First-principles data

transition-state theory on r2SCAN+rVV10 (no better than guessing on published processes) gives the initial uptake of MoOCl4 after the inhibitor (dimethylamino)trimethylsilane (100 Pa; a layer with a one-molecule gap in each cell wherever it stays) on bare TiN(100) versus amorphous SiO2 with 4.1 OH per nm² (precursor at 10 Pa) (remark: this method missed its lab check on sticking probabilities; first steps on ideal surfaces, not a film's selectivity; one patch of a glass that a learned potential made; the slab has a lower form; this approach missed its lab check on selectivity) a log10 of the uptake rate on TiN(100) over that on SiO2 (250 °C) of 7.3.